GFN1-xTB (tight binding) run on PtNi3Si4 (Pm), (001) in-plane biaxial strain of -1.5%, no out-of-plane cell relaxation (remark: doubtful: it relaxed to a cell whose proportions differ from the given one's by over 8%) finished: energy relative to the unstrained cell = 4.489 meV/atom, mean in-plane stress, positive in tension = -3.580 GPa
DFT (r2SCAN) run on HfOs2 (P63/mmc), -0.75% uniaxial strain parallel to [11-20] finished: density of states within about 0.4 eV of the Fermi level = 0.818 states/eV per atom, energy relative to the unstrained cell = 0.949 meV/atom, uniaxial stress, positive in tension = -2.385 GPa
SevenNet-0 (machine-learned potential) run on α-PbO2-type titanium dioxide, -3% [010] uniaxial strain, lateral dimensions fixed finished: energy relative to the unstrained cell = 7.801 meV/atom, uniaxial stress, positive in tension = -8.240 GPa
LDA (VWN) run on Ti4CN3 (Cmmm), under biaxial strain of -2% in the (001) plane finished: calculated band gap = 0.00 eV
DFT (r2SCAN) run on γ-GeTe (Pnma) (remark: doubtful: it includes the strain energy of another functional's geometry) finished: energy relative to the rocksalt structure = -4.13 meV/atom
r²SCAN+rVV10 run on Sn3Si2C3 (P3m1) finished: density of states within about 0.2 eV of the Fermi level = 0.179 states/eV per atom
MACE-MPA-0 (machine-learned potential) run on Ti2NbMo3 (Cmmm), under biaxial strain of +2.4% in the (001) plane finished: energy relative to the unstrained cell = 14.62 meV/atom, mean in-plane stress, positive in tension = 5.793 GPa
r²SCAN+D3(BJ) run on ordered In0.75Ga0.25Se0.5S0.5 (R3m), (0001) in-plane biaxial strain of +2.4%, no out-of-plane cell relaxation finished: calculated band gap = 0.61 eV
HSE06@PBE run on ordered CdTe0.5Se0.5 (Cm), +1.5% uniaxial strain parallel to [010] finished: calculated band gap = 1.14 eV
DFT-PBEsol run on alpha-quartz silica (P3221), external pressure of 1.5 GPa finished: lattice constant a = 4.881 Å, lattice constant c = 5.391 Å, density = 2.691 g/cm³, mean distance to the nearest neighbour = 1.619 Å, shortest distance from O to its first shell of neighbours = 1.619 Å, longest distance from O to its first shell of neighbours = 1.624 Å [experimental value: SiO2 (α-quartz (low quartz), P3121) at ambient pressure: density 2.65 g/cm³; SiO2 (α-quartz, P3121) at ambient pressure: a = 4.91, c = 5.371 Å (natural mineral, XRD Rietveld)]
DFT (r2SCAN) run on CsPbBr3 (Amm2) (remark: doubtful: it includes the strain energy of another functional's geometry) finished: energy relative to the Pnma structure = 7.73 meV/atom
DFT-PBEsol run on Hf3CN2 (P21/m), under biaxial strain of +2% in the (001) plane finished: volume = 11.9 Å³ per atom
PET-OMat-S (machine-learned potential) run on RuNi (P4/mmm) finished: lowest optical phonon at the zone centre (negative if imaginary) = 180.9 cm⁻¹
HSE06@PBE run on ordered W0.25Mo0.75S2 (Pmm2) finished: calculated smallest direct gap = 1.992 eV
DFT-PBE run on ordered In0.4Ga0.6Sb (R3m), under biaxial strain of +1% in the (0001) plane finished: volume = 33.1 Å³ per atom
GW (G0W0@LDA) run on ordered W0.5Mo0.5S1.5Se0.5 (P3m1) (remark: doubtful) finished: calculated band gap = 1.29 eV